Computed values

| formula | symmetry | method | result |
|---|---|---|---|
| rhombohedral Al3 Pt1 Ta2 | R-3m | r²SCAN | Ta 5d PDOS per atom integrated over occupied states 4.1; occupied Ta 5d band center relative to the Fermi level -1.94 eV; Pt 5d PDOS per atom integrated over occupied states 8.9; occupied Pt 5d band center relative to the Fermi level -4.64 eV; Al 3p PDOS per atom integrated over occupied states 2.4; occupied Al 3p band center relative to the Fermi level -4.07 eV |
| rhombohedral La1 O1 Sb1 Zn1 | R-3m | r²SCAN | Sb 5s PDOS per atom integrated over occupied states 1.7; band center ε_5s − E_VBM of occupied Sb states -9.80 eV; Sb 5p PDOS per atom integrated over occupied states 4.4; band center ε_5p − E_VBM of occupied Sb states -2.85 eV; O 2p PDOS per atom integrated over occupied states 4.8; band center ε_2p − E_VBM of occupied O states -4.55 eV |
| Co2Ta4Se13 | C2/m | r²SCAN+rVV10 | Co 3d PDOS per atom integrated over occupied states 7.8; occupied Co 3d band center relative to the Fermi level -2.12 eV; Ta 5d PDOS per atom integrated over occupied states 3.9; Se 4p PDOS per atom integrated over occupied states 4.3; occupied Se 4p band center relative to the Fermi level -3.68 eV |
| tetragonal F1 Ni1 O3 Sr2 | I4mm | r²SCAN+U | Ni 3d PDOS per atom integrated over occupied states 8.1; occupied Ni 3d band center relative to the Fermi level -3.39 eV; O 2p PDOS per atom integrated over occupied states 5.2; occupied O 2p band center relative to the Fermi level -2.01 eV; F 2p PDOS per atom integrated over occupied states 5.8; occupied F 2p band center relative to the Fermi level -4.47 eV |